{"formula": "CoPtOSe", "sg": "R3m", "xc": "optB86b-vdW", "remark": "doubtful", "density of states within about 0.2 eV of the Fermi level [states/eV per atom]": 0.485}
{"formula": "Bi3Mg2Ba3", "sg": "P-4m2", "xc": "MS2", "density of states within about 0.2 eV of the Fermi level [states/eV per atom]": 0.388}
{"formula": "SrCaRu2O6", "sg": "P4/mmm", "case": "at 8 GPa", "xc": "PBEsol", "remark": "doubtful", "density of states within about 0.2 eV of the Fermi level [states/eV per atom]": 0.503, "largest spin moment on one atom [μB]": 1.111}
{"formula": "AlCoAgTi", "sg": "Pmmm", "xc": "LDA (VWN)", "density of states within about 0.2 eV of the Fermi level [states/eV per atom]": 0.910, "mean Fermi velocity [10⁵ m/s]": 3.054}
{"formula": "CSi7", "sg": "Amm2", "case": "+2.4% biaxial strain in the (100) plane, other dimensions held", "xc": "PBEsol", "density of states within about 0.2 eV of the Fermi level [states/eV per atom]": 0.101, "energy relative to the unstrained cell [meV/atom]": 15.59, "mean in-plane stress, positive in tension [GPa]": 5.798}
{"formula": "Zr3Cd", "sg": "Pm-3m", "xc": "r²SCAN", "density of states within about 0.2 eV of the Fermi level [states/eV per atom]": 0.864, "mean Fermi velocity [10⁵ m/s]": 2.833}
{"formula": "ZrHf3Si4", "sg": "Pm", "case": "-2.4% biaxial strain in the (001) plane", "xc": "PBEsol", "density of states within about 0.2 eV of the Fermi level [states/eV per atom]": 0.245}
{"formula": "TaTi", "sg": "P4/mmm", "xc": "SCAN", "density of states within about 0.2 eV of the Fermi level [states/eV per atom]": 1.378}
{"formula": "InAlNAs", "sg": "P3m1", "case": "on the lattice of InGaNAs", "xc": "PBE", "density of states within about 0.2 eV of the Fermi level [states/eV per atom]": 0.116}
{"formula": "ZnSbAsO", "sg": "P4/nmm", "case": "at 3 GPa", "xc": "r2SCAN+D4", "density of states within about 0.2 eV of the Fermi level [states/eV per atom]": 0.113}
{"formula": "W2SiN", "sg": "P4/mmm", "xc": "TPSS", "density of states within about 0.2 eV of the Fermi level [states/eV per atom]": 0.780, "mean Fermi velocity [10⁵ m/s]": 4.216}
{"formula": "Al2Mg", "sg": "Fd-3m", "xc": "LDA", "density of states within about 0.2 eV of the Fermi level [states/eV per atom]": 0.349}
{"formula": "Ti3ZrSi4", "sg": "Pm", "case": "+0.75% shear strain between [001] and [010]", "xc": "PBE", "density of states within about 0.2 eV of the Fermi level [states/eV per atom]": 0.314, "energy relative to the unstrained cell [meV/atom]": 0.342, "shear stress [GPa]": 1.074}
{"formula": "CrBaSb2", "sg": "I4/mmm", "xc": "SCAN", "remark": "not the ground state", "density of states within about 0.2 eV of the Fermi level [states/eV per atom]": 0.410, "spin polarisation near the Fermi level [%]": 83.65, "largest spin moment on one atom [μB]": 3.914}
{"formula": "Hf2CN", "sg": "R-3m", "xc": "SCAN", "density of states within about 0.2 eV of the Fermi level [states/eV per atom]": 0.217, "mean Fermi velocity [10⁵ m/s]": 9.311}
{"formula": "HfCl3", "sg": "P63/mcm", "xc": "LDA", "remark": "doubtful", "density of states within about 0.2 eV of the Fermi level [states/eV per atom]": 0.383}
{"formula": "Mn2NAs", "sg": "P-6m2", "xc": "RPBE", "density of states within about 0.2 eV of the Fermi level [states/eV per atom]": 0.790, "mean Fermi velocity [10⁵ m/s]": 2.416, "spin polarisation near the Fermi level [%]": 2.59, "largest spin moment on one atom [μB]": 1.879}
{"formula": "CoPtNi2Si4", "sg": "Pm", "case": "+2% biaxial strain in the (001) plane", "xc": "LDA", "density of states within about 0.2 eV of the Fermi level [states/eV per atom]": 0.293}
{"formula": "CoFeMn2", "sg": "Pmm2", "case": "-2% uniaxial strain along [001]", "xc": "PBEsol", "remark": "doubtful", "density of states within about 0.2 eV of the Fermi level [states/eV per atom]": 1.111, "mean Fermi velocity [10⁵ m/s]": 2.824, "energy relative to the unstrained cell [meV/atom]": 5.908, "uniaxial stress, positive in tension [GPa]": -9.624}
{"formula": "MoW3", "sg": "P2/m", "case": "-0.8% biaxial strain in the (100) plane", "xc": "rev-vdW-DF2", "density of states within about 0.2 eV of the Fermi level [states/eV per atom]": 0.496, "mean Fermi velocity [10⁵ m/s]": 7.379}
{"formula": "HfTaC2", "sg": "P4/mmm", "xc": "LAK", "density of states within about 0.2 eV of the Fermi level [states/eV per atom]": 0.241, "mean Fermi velocity [10⁵ m/s]": 8.925}
{"formula": "Bi2GaIn", "sg": "P-4m2", "xc": "PBE", "remark": "doubtful", "density of states within about 0.2 eV of the Fermi level [states/eV per atom]": 0.128}
{"formula": "AgMo", "sg": "Cmmm", "xc": "optB88-vdW", "density of states within about 0.2 eV of the Fermi level [states/eV per atom]": 0.700, "mean Fermi velocity [10⁵ m/s]": 5.472}
{"formula": "SnCdN2", "sg": "P3m1", "case": "at 3 GPa", "xc": "PBE", "density of states within about 0.2 eV of the Fermi level [states/eV per atom]": 0.177, "mean Fermi velocity [10⁵ m/s]": 1.812}
{"formula": "Mn4SiGe3", "sg": "R3", "xc": "PBE", "density of states within about 0.2 eV of the Fermi level [states/eV per atom]": 0.596, "spin polarisation near the Fermi level [%]": -2.35, "largest spin moment on one atom [μB]": 2.026}
{"formula": "Mo2ReS3Se3", "case": "sheet, -0.75% biaxial strain in its plane", "xc": "r²SCAN", "remark": "doubtful: the average over energy may be far from the value at the Fermi level itself, and can even change the other way", "density of states within about 0.2 eV of the Fermi level [states/eV per atom]": 0.558}
{"formula": "Bi2Pd3S2", "sg": "R-3m", "xc": "LDA", "density of states within about 0.2 eV of the Fermi level [states/eV per atom]": 0.450}
{"formula": "Co5Re3", "sg": "Pmm2", "case": "-1.2% biaxial strain in the (010) plane", "xc": "PBEsol", "density of states within about 0.2 eV of the Fermi level [states/eV per atom]": 1.019, "spin polarisation near the Fermi level [%]": -22.73, "largest spin moment on one atom [μB]": 1.283, "energy relative to the unstrained cell [meV/atom]": 6.667, "mean in-plane stress, positive in tension [GPa]": -7.477}
{"formula": "Fe3Nb", "sg": "Fm-3m", "xc": "PBEsol", "density of states within about 0.2 eV of the Fermi level [states/eV per atom]": 0.510, "mean Fermi velocity [10⁵ m/s]": 3.363, "spin polarisation near the Fermi level [%]": 2.58, "largest spin moment on one atom [μB]": 2.511}
{"formula": "Cu3Ru", "sg": "Pmmm", "xc": "LDA", "density of states within about 0.2 eV of the Fermi level [states/eV per atom]": 0.643, "mean Fermi velocity [10⁵ m/s]": 4.304}
{"formula": "Ga3Sr", "sg": "Pm-3m", "xc": "PBE+D3(BJ)", "remark": "doubtful", "density of states within about 0.2 eV of the Fermi level [states/eV per atom]": 0.507, "mean Fermi velocity [10⁵ m/s]": 7.832}
{"formula": "C40 VSi2", "case": "-4.5% uniaxial strain along [11-20], other dimensions held", "xc": "LDA", "density of states within about 0.2 eV of the Fermi level [states/eV per atom]": 0.576}